{"formula": "SrZn3", "sg": "Pmmn", "case": "(100) surface, 8.6 Å film", "xc": "r2SCAN meta-GGA", "computed band gap [eV]": 0.00}
{"formula": "GaNaTe2", "sg": "I-42d, #122", "xc": "DFT-LDA", "computed band gap [eV]": 1.30}
{"formula": "Br5ClCs2Ti(100) slab", "sg": "I4mm, #107", "case": "11.2 Å thin film", "xc": "HSE06 hybrid DFT", "computed band gap [eV]": 2.68}
{"formula": "AlGaHf(100) slab", "sg": "P4/nmm, #129", "case": "5.8 Å thin film", "xc": "HSE06 hybrid DFT", "computed band gap [eV]": 0.00}
{"formula": "CrAs2", "sg": "C2/m", "xc": "vdW-DF2", "computed band gap [eV]": 0.00}
{"formula": "As3Ga5NP(010) slab", "sg": "Cm, #8", "case": "7.6 Å thin film", "xc": "HSE06 hybrid DFT", "computed band gap [eV]": 2.06}
{"formula": "tin monoarsenide (SnAs)", "case": "(100) thin film, approximately 8 Å thick, with In on the outermost Sn sites", "xc": "HSE06 hybrid DFT", "computed band gap [eV]": 0.00}
{"formula": "GaInLa2(110) slab", "sg": "P4/mmm, #123", "case": "10.7 Å thin film", "xc": "DFT-LDA", "computed band gap [eV]": 0.00}
{"formula": "BaCa3Ge2(010) slab", "sg": "Pmc2_1, #26", "case": "9.0 Å thin film", "xc": "HSE06 hybrid DFT", "computed band gap [eV]": 0.46}
{"formula": "U4ReOsAl6", "sg": "P-3m1", "case": "(10-10) surface, 9.0 Å film", "xc": "rVV10", "computed band gap [eV]": 0.00}
{"formula": "CGeSi2(100) slab", "sg": "Fmm2, #42", "case": "3.5 Å thin film", "xc": "TM", "computed band gap [eV]": 0.22}
{"formula": "SrSnF6", "sg": "Fm-3m", "case": "(001) surface, 8.7 Å film", "xc": "r2SCAN+D3(BJ)", "computed band gap [eV]": 6.36}
{"formula": "Co2MgNb(110) slab", "sg": "Fm-3m, #225", "case": "10.6 Å thin film", "xc": "DFT-LDA", "computed band gap [eV]": 0.00}
{"formula": "Al10Co2NiTi", "sg": "I4/mmm, #139", "xc": "HSE06 hybrid DFT", "computed band gap [eV]": 0.00}
{"formula": "AlPb2Ti5(101) slab", "sg": "I4/mcm, #140", "case": "6.9 Å thin film", "xc": "r2SCAN meta-GGA", "computed band gap [eV]": 0.00}
{"formula": "yttrium orthotantalate (YTaO4)", "sg": "I4_1md, #109", "case": "(110) facet, 9.8 Å thin film", "xc": "HSE06 hybrid DFT", "computed band gap [eV]": 5.42, "experiment": "bulk YTaO4 (phase not stated): optical gap = 5.0 eV (luminescence excitation spectrum)"}
{"formula": "Al4SeTe3Zr4", "sg": "I4mm, #107", "xc": "DFT (PBEsol)", "computed band gap [eV]": 0.00}
{"formula": "Au3Pd4Ta2", "sg": "C2/m, #12", "xc": "HSEsol", "computed band gap [eV]": 0.00}
{"formula": "SSeTeY2", "sg": "Cm, #8", "xc": "DFT-LDA", "computed band gap [eV]": 1.43}
{"formula": "AgZnAsO4", "sg": "I-4", "case": "(100) surface, 7.5 Å film", "xc": "HSE06 hybrid DFT", "computed band gap [eV]": 2.79}
{"formula": "Al3AsSb2", "sg": "I-4m2", "xc": "HSE06 hybrid DFT", "computed band gap [eV]": 1.60}
{"formula": "CuTe2Ti6(10-10) slab", "sg": "P-62m, #189", "case": "12.2 Å thin film", "xc": "HISS", "computed band gap [eV]": 0.00}
{"formula": "OPb2V6", "sg": "P-3m1, #164", "xc": "PBEsol+DMFT", "computed band gap [eV]": 0.00}
{"formula": "O3SnTa(100) slab", "sg": "C2, #5", "case": "10.3 Å thin film", "xc": "r2SCAN meta-GGA", "computed band gap [eV]": 1.08}